When In2SeS in R3m is calculated with DFT (r2SCAN), the r²SCAN mean hole effective mass m$_h$* is 0.35 m0, the electron density-of-states effective mass is 0.15 m0, the electron effective mass in the lightest direction is 0.11 m0, the m*$_e$ along the heaviest axis is 0.18 m0, the splitting between the lowest and next conduction bands at the conduction band minimum is 1.94 eV and the valence-band DOS effective mass is 0.80 m0.